Computed values

- In2GaAlO6 (P-6m2): PBEsol birefringence (extraordinary less ordinary index) -0.022
- W2MnRu (#225): PBEsol formation energy 0.3 eV per atom
- Ba2SrMgS4 (#65): PBEsol formation energy -1.8 eV per atom
- Ge3S5Se (#8), (001) in-plane biaxial strain of +3%: optB88-vdW energy relative to the unstrained cell 8.139 meV/atom, mean in-plane stress, positive in tension 1.915 GPa
- ScAuO2 (#194): optB88-vdW calculated smallest direct gap 2.008 eV
- Mn2FeNi (Pmm2), at 4 GPa: PBEsol density of states within about 0.2 eV of the Fermi level 1.135 states/eV per atom, mean Fermi velocity 2.230 10⁵ m/s
- TaVFe4Ga2 (#139): MACE-MPA-0 (machine-learned potential) shear modulus (Hill average) 89.17 GPa, Young's modulus (Hill average) 232.2 GPa, elastic constant C11 318.9 GPa, elastic constant C12 132.6 GPa, elastic constant C13 162.0 GPa, elastic constant C33 226.7 GPa
- Ga4PAs2Sb (Amm2): PET-OMAD-S (machine-learned potential) lowest optical phonon at the zone centre (negative if imaginary) 46.37 cm⁻¹, mean lattice thermal conductivity at 300 K 17.87 W/(m K), mean lattice thermal conductivity at 300 K with a single isotope of each element 18.18 W/(m K)
- AgMg3Zn2 (#38): HISS volume 18 Å³ per atom
- CdZnPb2As4 (I-4), on the lattice of CdZnPb2Sb4: optB88-vdW density of states within about 0.2 eV of the Fermi level 0.182 states/eV per atom
- CdMg2Zn2Se5 (#160): HISS+SOC calculated smallest direct gap 2.532 eV
- Hf2PtSe4Te2 (#156): rVV10 lowest optical phonon at the zone centre (negative if imaginary) 18.39 cm⁻¹